Computed values

Task: estimate the GGA-PBEsol result for the band of the O-H stretch of hydrogen-bonded OH bonded to Hf and Si (one mode per cell) at the reacting site after the step O-H* + HfCl4 → O-HfCl3* + HCl on α-quartz SiO2(0001) with 9.7 geminal silanols per nm² (1.4 nm² cell) (remark: the product may have lower forms).
Answer: mean length of the bonds involved in the stretch 1.011 Å

Q: What does HSE06 on r2SCAN geometries give for an O atom (neighbours Zn at 1.92 Å (which has 4 O), In at 2.03 Å (3 O), In at 2.18 Å (5 O); 3.89 Å from the defect) at an O vacancy holding one H (charge 0; as H on metal; the missing O was bonded to 3 In; nearest metals In at 1.8 Å, In at 2.3 Å, In at 2.3 Å, Zn at 3.1 Å and In at 3.5 Å) in amorphous InZnO_x (In/Zn = 2/1) (remark: a learned potential made the glass; it may ionize in a larger cell; this form is never the stable one in HSE06)?
A: The site-projected s spin magnetisation (PAW sphere) is 0.003 electrons and the p contribution to the atom's net spin in its projector augmented-wave (PAW) sphere is 0.050 electrons.

Task: estimate the r²SCAN result for diffusion of the pair of substitutional S and a vacancy on Si sites in bulk NiSi2 (remark: this method missed its lab check).
Answer: migration barrier Em 1.56 eV

Task: estimate the rev-vdW-DF2//r2SCAN+rVV10 result for hexafluorobutadiene adsorbed on bare monoclinic HfO2(001) (coverage 0.95 per nm², reacted: split into C4F4 (on Hf and O) and 2 × F (on Hf), 2 C-F bonds opened) (remark: not checked against measurements; the surface is metastable, as it has a lower form; other products may be lower).
Answer: reactive adsorption energy E_ads vs. gas-phase adsorbate (more negative = stronger binding) -5.02 eV

Q: What does LAK on r2SCAN geometries give for an O atom (bonded to 3 Ga; 3.29 Å from the defect) at an O vacancy (charge 0; the missing O was bonded to 2 Ga and 1 Zn; nearest metals Ga at 1.4 Å, Zn at 1.7 Å, Ga at 1.8 Å, Zn at 3.3 Å and Ga at 3.5 Å) in amorphous Ga-Zn oxide (Ga:Zn = 2:1) (remark: such values missed their lab check; a learned potential made the glass)?
A: The C_Q(¹⁷O) is 4.74 MHz.

Task: estimate the r2SCAN+rVV10 result for the reaction GaCl3(g) → GaCl2* + Cl* (dissociative adsorption; GaCl2 goes to the P atom and Cl to the Ga atom) at two bonded surface atoms (bare Ga and bare P) on clean GaP(110) (1.25 nm² cell).
Answer: ΔE_ZPE for the forward barrier from the adsorbed state -0.01 eV, zero-point energy correction to the transition-state energy relative to the separated reactants 0.02 eV, zero-point energy correction to the adsorption energy before reaction 0.03 eV and ΔZPE of reaction from the separated reactants to the product 0.02 eV

Task: estimate the DD-PBE0 result for one added water molecule (whole or as two hydroxyls) in amorphous Ga-Zn oxide (Ga:Zn = 1:2) (Fermi level at the conduction band minimum, against water vapour) (remark: a learned potential made the glass; not checked against measurements, and a related check on crystals missed; without dispersion).
Answer: SD of ΔHf over void-adjacent sites, q = 0, 2 OH 0.38 eV and SD of ΔHf over void-adjacent sites, q = 0, molecule intact 0.28 eV

Task: estimate the rev-vdW-DF2 result for the band of the O-H stretch of OH bonded to two Al (2 modes per cell) at the reacting site after the step O-SiMe3* + ZnEt2 → O-ZnEt* + SiMe3Et (earlier: SiMe3(NMe2) binds at O-H and loses NMe2 as HNMe2) on (0001)-oriented α-Al2O3 with a hydroxylated surface (15.3 bridging OH sites/nm²) (1.4 nm² supercell) (remark: the product may have lower forms).
Answer: mean length of the bonds involved in the stretch 0.968 Å

Task: estimate the LAK on r2SCAN geometries result for rutile GeO2 (P42/mnm) with Nb on 4.17% of the Ge sites (1.5×10²¹ cm⁻³) (periodic array of neutral dopants, at the undoped r2SCAN lattice, no spin-orbit coupling) (remark: not checked against measurements).
Answer: EV(doped) − EV(undoped) with the host cores aligned -0.020 eV, Bloch spectral weight of the VB edge 99 %, VBM weight on Nb 0.1 %, VB edge exchange splitting (minority spin minus majority spin) -0.001 eV, EC(doped) − EC(undoped) with the host cores aligned 0.212 eV and unfolded spectral weight of the conduction band minimum 93 %

Q: What does r2SCAN+rVV10//rev-vdW-DF2 give for Al(iPr-amd)(CH3)2* → Al(CH3)2* + iPr-amd* on Al-terminated NiAl(100) (iPr-amd: N,N'-diisopropylacetamidinate) (remark: this method puts whole depositions too far uphill)?
A: The surface reaction energy ΔE, each adsorbate in its own cell is -0.40 eV.

Task: estimate the RPBE result for a single tantalum adatom on ruthenium (0001) subjected to 3% in-plane biaxial compression (remark: not checked against measurements).
Answer: adatom migration barrier for hopping in the most favorable direction 0.481 eV

Q: What does r2SCAN with a full core hole give for an O atom (neighbours Ga at 1.82 Å (which has 4 O), Zn at 1.95 Å (4 O), In at 2.02 Å (6 O), In at 2.61 Å (6 O); 3.82 Å from the defect) at an O vacancy (charge +2; the missing O was bonded to 1 In, 1 Ga and 1 Zn; nearest metals Zn at 2.3 Å, In at 3.3 Å, Ga at 3.3 Å and In at 3.6 Å) in low-density a-InGaZnO4 model with ρ = 4.75 g·cm⁻³ (1 eV line broadening, absolute energy scale set by the measured peak of ZnO) (remark: such values missed their lab check; a learned potential made the glass)?
A: The O K-edge onset energy (σ = 0.25 Mb) is 532.06 eV, the intensity-weighted mean energy of the O K-edge absorption (528–548 eV) is 538.73 eV, the photon energy of the 1st of 4 absorption maxima at the oxygen K edge is 533.4 eV, the photon energy of O K-edge absorption peak 2 of 4 is 535.5 eV, the position of the 3rd of 4 oxygen K-edge X-ray absorption peaks is 537.6 eV and the position of the 4th of 4 absorption peaks at the O K edge is 543.1 eV.

Q: What does GGA-PBEsol give for diffusion of H along the Mo(110)–TaN(0001) coincidence boundary, with Ta-terminated WC-type TaN (lattices matched 15:14 by surface cells, in-plane rotation 0.4°, TaN lattice strained to fit by 1.4% and -0.7%) (remark: the same calculation in r2SCAN missed its lab check; an idealized interface)?
A: The ΔE_sub of H relative to the most stable H state there is 2.53 eV and the relative stability of the H interstitial (energy above the lowest-energy H state there) is 0.00 eV.

Q: What does TASK on r2SCAN geometries give for In2O3 (Ia-3) with Y on 1.56% of the In sites (4.8×10²⁰ cm⁻³) (periodic array of neutral dopants, site beside 6 O, at the undoped r2SCAN lattice, site symmetry 2, no spin-orbit coupling) (remark: not checked against measurements; another form is close in energy, and other methods may prefer it)?
A: The calculated E_LUMO − E_HOMO of the doped cell over the sampled k-points is 2.719 eV.

Q: What does ωB97X-D3(BJ) give for gaseous Co(acac)(OOH) (acac: acetylacetonate)?
A: The molecular dipole moment is 4.57 D.

Q: What does LAK on r2SCAN geometries give for the nearest metal to an H on metal at an O vacancy holding two H (charge +2) in In-Ga-Zn oxide (amorphous, 3:2:1 metal atomic ratio) (remark: such values missed their lab check; a learned potential made the glass)?
A: The mean absolute ⁷¹Ga quadrupolar coupling constant C_Q over 4 sites where that atom is Ga is 22.0 MHz, the absolute ⁷¹Ga C_Q (lowest of 4 sites where that metal is Ga) is 16.6 MHz, the maximum absolute ⁷¹Ga quadrupolar coupling constant C_Q among 4 sites where that atom is Ga is 33.2 MHz and the 1σ dispersion of the absolute quadrupole coupling constant C_Q of gallium-71 over 4 sites occupied by gallium is 7.6 MHz.